Computed values

## monoclinic (P21/c) Hf0.5Zr0.5O2 with Ga on 6.25% of the cation sites and compensating vacancies on 1.56% of the O sites, clamped to the polar phase's (001) plane at +3% biaxial strain, in its own lowest orientation, one quasi-random Hf15Zr15Ga2O63 cell
r2SCAN+rVV10 results
density (ρ): 7.681 g/cc
effective phonon frequency of the polar modes: 336 cm^-1

## Sc-doped polar orthorhombic ZrO2 (Pca2₁) with Sc on 6.25% of cation sites and charge-compensating vacancies on 1.56% of O sites, (001) epitaxial film, +3% biaxial strain, alloy modeled by one Zr30Sc2O63 SQS
r2SCAN+rVV10 results
density (ρ): 5.625 g/cc
effective phonon frequency of the polar modes: 273 cm^-1

## solid Ag(C10H22O5)(hfac) (C10H22O5 has SMILES COCCOCCOCCOCCOC), molecular solid, P21/c, 4 f.u. per primitive cell
rev-vdW-DF2 results
mass per unit volume: 1.848 g/cc
unit-cell length along the unique axis: 16.886 Å

## solid Hf(acac)3(OiPr), molecular crystal, space group Pna21, 4 formula units per primitive cell, hypothetical packing copied from the Zr analogue
rev-vdW-DF2 results
mass per unit volume: 1.779 g/cc
minimum cell length: 8.142 Å
second-longest unit-cell edge: 8.347 Å
largest lattice constant: 29.388 Å

## wurtzite-type AlN with boron substituted on 4.17% of the cation sites, (0001) epitaxial film, -2% biaxial strain, alloy modeled by one Al46B2N48 SQS
r2SCAN+rVV10 results
density (ρ): 3.393 g/cc
effective polar phonon frequency perpendicular to c: 711 cm^-1
effective IR-active phonon frequency for E ∥ c: 650 cm^-1

## Zr2Si [No. 140], randomly distributed Si vacancies, Si-site fraction 19%, overall site fraction 6.2/100
GGA-PBEsol results
D_calc: 6.13 g/cc
volume change relative to the perfect crystal with the same number of lattice sites (uncertainty at least 0.5 percentage points): -1.8 %

## Tb-doped polar orthorhombic Hf0.5Zr0.5O2 (Pca2₁) with Tb on 12.5% of cation sites and charge-compensating vacancies on 3.12% of O sites, fully relaxed, single Hf14Zr14Tb4O62 SQS
r2SCAN+rVV10 results
density (ρ): 8.167 g/cc
effective phonon frequency of the polar modes: 286 cm^-1

## Al3Ti [No. 139], randomly distributed Ti vacancies, tetragonal D022, Ti-site defect fraction 12%, equivalent to 3.1 in every 100 lattice sites
GGA-PBEsol results
D_calc: 3.29 g/cc
volume change relative to the perfect crystal with the same number of lattice sites (uncertainty at least 0.5 percentage points): -0.4 %